First-principles data

Compound	Symmetry	Theory	Volume [Å³/atom]
Cs2TlAgBr6	Fm-3m	r²SCAN	34.7
ZrCo$_2$Be$_2$	I4/mmm	r²SCAN	11.7
CrThO4(IO3)2	P212121	r2SCAN+rVV10	14.5
FeV(BO$_3$)$_2$	R$\bar{3}$	PBE	9.2
CsNbCl$_6$ (cesium hexachloroniobate(V))	P6$_3$mc	r2SCAN+rVV10	32.4
TlSbTeSe	P2$_1$/m	r2SCAN+rVV10	30.4
1T-zirconium disulfide	P$\bar{3}$m1	r²SCAN	24.0
SrFeO$_2$F	P4/mmm	r2SCAN+U	12.4
Li$_3$BaMg	Cm	r²SCAN	30.1
CaAl2Te4	I-4	HSEsol	32.6
TiMnAs	Pnma	r²SCAN	14.6
Rb$_2$VCl$_4$	I4/mmm	r2SCAN+rVV10	27.7